Computed values

| Formula | Symmetry | Case | Functional | Remark | Theoretical band gap [eV] | observed |
|---|---|---|---|---|---|---|
| Al2AsPSe8 | P1 | lattice fixed to that of Sc2AsPSe8 | HSE06+D3(BJ) | - | 1.26 | - |
| GaN2Sc | R-3m | [11-20] axis strained uniaxially by +1.6% | optB86b-vdW | - | 1.44 | - |
| CaSSeY | R3m | +2.4% [0001]/[1-100] shear strain | HSE06 hybrid DFT | - | 0.00 | - |
| HfN4TaV2 | Pmm2 | lattice fixed to that of TaNbV2N4 | HSE06 hybrid DFT | - | 0.00 | - |
| MoNbS4 | Pm | - | HSE06+D3(BJ) | - | 0.00 | - |
| Y2OS2 | Ibam | - | DFT-LDA | - | 0.65 | - |
| Cs4Na2PAs | P-6m2 | - | DFT-LDA | - | 0.49 | - |
| Cl6InSb | P312 | - | rVV10 | - | 2.35 | - |
| MgZr4InC2 | P-6m2 | - | OFR2 | - | 0.00 | - |
| Cs2InS4Sc | P-3m1 | - | r²SCAN-L | - | 2.14 | - |
| Ga3NP2 | Imm2 | - | HLE17 | - | 0.76 | - |
| Na4P2Ra | R-3m | - | HSE06 hybrid DFT | - | 1.34 | - |
| ZrFeRhGa | F-43m | +0.75% biaxial strain in the (001) plane | r2SCAN meta-GGA | - | 0.00 | - |
| AlB2N3 | Imm2 | biaxial ε_∥ = +1%, (010) plane | optB88-vdW | - | 3.35 | - |
| Nb3S5Se | P3m1 | - | HSE06+D3(BJ) | - | 0.00 | - |
| In5LuRu | P4/mmm | - | HSE06 hybrid DFT | - | 0.00 | - |
| OsRuP4 | P2/m | - | evGW@r²SCAN | - | 1.06 | - |
| KCaAs | P4/nmm | on the lattice of KCaP | DD-RSH-CAM | - | 2.61 | - |
| AlAsGa3P3 | Amm2 | - | DFT-LDA | - | 1.22 | - |
| I3In2Na | Immm | - | HSE06 hybrid DFT | - | 2.15 | - |
| Sc2InGaN4 | R3m | - | HSE06 hybrid DFT | - | 2.12 | - |
| CoO3V | Cmcm | - | HISS | - | 4.77 | - |
| Si7Sn5 | P3m1 | - | HSE06 hybrid DFT | doubtful: the k-points may have missed a band edge, or a crossing of bands | 0.23 | - |
| AlRu2Ti | C2/m | - | HSE06 hybrid DFT | - | 0.00 | - |
| NbMoVCrC2 | P4mm | - | vdW-DF3-opt1 | - | 0.00 | - |
| Cl5F3Pd2 | Cm | - | GW (G0W0@r²SCAN) | doubtful | 1.34 | - |
| B11 AgTi | - | [110] axis strained uniaxially by +0.8% | SCAN | - | 0.00 | - |
| Au2KNaS2 | Amm2 | - | DD-r²SCANH | - | 3.51 | - |
| rhombohedral perovskite lanthanum aluminum oxide | - | +2% [11-20] uniaxial strain, lateral dimensions fixed | DFT (PBEsol) | - | 3.73 | unstrained LaAlO3 (perovskite, R-3c): band gap = 5.6 eV |
| CaGeO3 | Pm-3m | on the lattice of CaSiO3 | HSE06 hybrid DFT | - | 4.90 | - |
| lead disulfide (PbS2) | Pnnm | lattice fixed to that of PbSe2 | DFT-LDA | - | 0.72 | - |
| C8GeSi7 | F-43m | lattice fixed to that of SnSi7C8 | mBJ | - | 2.39 | - |